Calculated properties

crystal, symmetry, functional, remark, ΔEf [eV atom⁻¹]
Mo3GaC2, No. 194, SOGGA, -, -0.11
CaLa3Pd2Si2, No. 1, DFT-HSE06, doubtful: it includes the strain energy of another functional's geometry, -0.82
Nb2V2C3N, No. 166, PET-MAD-S 1.6 (machine-learned potential), -, -0.75
Cr3Si-type Nb3Sb, -, DFT (LDA), doubtful: it includes the strain energy of another functional's geometry, -0.28